Computed values

Crystal & Case & Method & Remark & Relative enthalpy at 298 K (vs. separated reactants) [kJ mol⁻¹] \\
\hline
complex of WO(CH$_3$)$_2$Cl$_2$ with Al(CH$_3$)$_2$Cl formed when WO(CH$_3$)Cl$_3$ and Al(CH$_3$)$_3$ exchange ligands in the gas phase & singlet & ωB97M-V//ωB97X-D3(BJ) & not checked against measurements & -150.1 \\
pre-reaction complex of the gas-phase ligand exchange CoCl$_2$ + SiH(CH$_3$)$_3$ → CoHCl + SiCl(CH$_3$)$_3$ & quartet & r2SCAN-D4//ωB97X-D3(BJ) & not checked against measurements & -61.0 \\
post-reactive complex in the gas-phase abstraction reaction of O atoms with Ga(C$_2$H$_5$)$_3$ to give Ga(C$_2$H$_4$)(C$_2$H$_5$)$_2$ and OH & triplet & PBE0-D3(BJ)//ωB97X-D3(BJ) & not checked against measurements & -228.4 \\
product complex of the gas-phase protolysis Ir(EtCp)(CO)2 + HCl → IrCl(CO)2 + EtCpH & singlet; EtCpH: 1-ethylcyclopentadiene & r2SCAN-D4//ωB97X-D3(BJ) & not checked against measurements & -42.6 \\
reactant complex of the gas-phase ligand exchange Mo((CH3)3CN)2Cl2 + SiH3N(CH3)2 → Mo((CH3)3CN)2(N(CH3)2)Cl + SiH3Cl & singlet & ωB97M-V//ωB97X-D3(BJ) & not checked against measurements & -54.0 \\
the reactant complex of the gas-phase abstraction Co(Me-amd)2 + CH3 → Co(CH3NC(CH3)NCH2)(Me-amd) + CH4 & triplet; Me-amd: N,N'-dimethylacetamidinate & ωB97M-V//ωB97X-D3(BJ) & not checked against measurements & -64.6 \\
complex of MoHF$_4$ with SiHCl$_2$F formed when MoF$_5$ and SiH$_2$Cl$_2$ exchange ligands in the gas phase & doublet & PW6B95-D3(BJ)//ωB97X-D3(BJ) & not checked against measurements & -75.5 \\
exit-channel complex of the protolysis HfH$_2$(CH$_3$O)$_2$(g) + H$_2$(g) → HfH$_3$(CH$_3$O)(g) + CH$_3$OH(g) & singlet & r2SCAN-D4//ωB97X-D3(BJ) & not checked against measurements & 116.9 \\
complex of In(C$_2$H$_5$)$_2$(CH$_3$) with Zn(C$_2$H$_5$)(CH$_3$) formed when In(C$_2$H$_5$)(CH$_3$)$_2$ and Zn(C$_2$H$_5$)$_2$ exchange ligands in the gas phase & singlet & PW6B95-D3(BJ)//ωB97X-D3(BJ) & not checked against measurements & -35.1 \\
reactant complex of the gas-phase oxidative addition NbCp(CO)3 + CH3OH → NbH(CH3O)Cp(CO)3 & singlet & PW6B95-D3(BJ)//ωB97X-D3(BJ) & not checked against measurements & -92.6 \\
exit-channel complex of the protolysis HfH(CH$_3$O)$_3$(g) + H$_2$(g) → HfH$_2$(CH$_3$O)$_2$(g) + CH$_3$OH(g) & singlet & ωB97M-V//ωB97X-D3(BJ) & not checked against measurements & 104.2 \\
product complex of the gas-phase reaction Al(CH3CH(CH3)O)(CH3)2 + Si(OH)3(Si(OH)3) → Al(CH3CH(CH3)O)(Si(OH)3)(CH3) + Si(OH)3(CH3) & singlet; second reactant: a molecular model of an oxygen vacancy, which is an Si-Si bond; surface modeled: silica & ωB97M-V//ωB97X-D3(BJ) & not checked against measurements & -144.7 \\
product complex of the gas-phase reaction Al(CH3CH(CH3)O)(CH3)2 + SiF(OSiH3)3 → Al(CH3CH(CH3)O)(CH3)F + Si(CH3)(OSiH3)3 & singlet; second reactant: a molecular model of a fluoride; surface modeled: silica & ωB97M-V//ωB97X-D3(BJ) & not checked against measurements & -157.0 \\
reactant complex of the gas-phase protolysis Ru(acac)2(CO)2 + H2O2 → Ru(acac)(OOH)(CO)2 + Hacac & singlet; Hacac: acetylacetone (enol), acac: acetylacetonate & PBE0-D3(BJ)//ωB97X-D3(BJ) & not checked against measurements & -40.9 \\
intermediate of the gas-phase silylation Rh(hfac)(CO)2 + SiHCl3 → Rh(SiCl3)(CO)2 + Hhfac & singlet, whose only reacting bonds are the old Rh-O and the new Rh-Si; Hhfac: hexafluoroacetylacetone (enol), hfac: hexafluoroacetylacetonate & ωB97M-V//ωB97X-D3(BJ) & not checked against measurements & -12.6 \\
reactant complex of the gas-phase reaction HfCpCl3 + Si(NH2)(OSiH3)3 → Hf(NHSi(OSiH3)3)CpCl2 + HCl & singlet; second reactant: a molecular model of an amino group on oxide; surface modeled: silicon oxynitride & PW6B95-D3(BJ)//ωB97X-D3(BJ) & not checked against measurements & -107.1 \\
pre-reaction complex of the gas-phase ligand exchange ReF$_6$ + Zn(C$_2$H$_5$)$_2$ → Re(C$_2$H$_5$)F$_5$ + Zn(C$_2$H$_5$)F & doublet & r2SCAN-D4//ωB97X-D3(BJ) & not checked against measurements; strong spin-orbit coupling is left out & -25.3 \\
pre-reaction complex of the gas-phase ligand exchange Sn(CH$_3$)$_2$Cl$_2$ + Al(CH$_3$)$_3$ → Sn(CH$_3$)$_3$Cl + Al(CH$_3$)$_2$Cl & singlet & PW6B95-D3(BJ)//ωB97X-D3(BJ) & not checked against measurements & -47.3 \\
entrance-channel complex of the gas-phase In(OH)$_2$F + H$_2$O → In(OH)$_3$ + HF protolysis & singlet & PW6B95-D3(BJ)//ωB97X-D3(BJ) & not checked against measurements & -70.4 \\
intermediate in the gas-phase ligand-exchange reaction PtF$_6$ + BCl$_3$ → PtClF$_5$ + BCl$_2$F & triplet, whose only reacting bonds are the old Pt-F and the new B-F & r2SCAN-D4//ωB97X-D3(BJ) & not checked against measurements; strong spin-orbit coupling is left out & -31.7 \\
intermediate of the gas-phase protolysis Pt(MeCp)(CH3)3 + HBr → Pt(MeCp)(CH3)2Br + CH4 & singlet, whose only reacting bonds are the old Pt-C and the new H-C & r2SCAN-D4//ωB97X-D3(BJ) & not checked against measurements & 79.1 \\
product complex of the gas-phase reaction Hf(CH3)2Cp2 + SiCl(OSiH3)3 → Hf(CH3)2CpCl + Si(OSiH3)3(cyclo[CHCHCHCHCH]) & singlet; second reactant: a molecular model of a chloride; surface modeled: silica & PW6B95-D3(BJ)//ωB97X-D3(BJ) & not checked against measurements & 27.6 \\
an intermediate of the gas-phase ligand exchange HfI4 + Al(C2H5)3 → Hf(C2H5)I3 + Al(C2H5)2I & singlet, with both the old and the new bonds & PW6B95-D3(BJ)//ωB97X-D3(BJ) & not checked against measurements & -101.5 \\
the reactant complex of the gas-phase oxidative addition Mo(CO)5 + H2S → MoH(SH)(CO)5 & singlet & r2SCAN-D4//ωB97X-D3(BJ) & not checked against measurements & -97.0 \\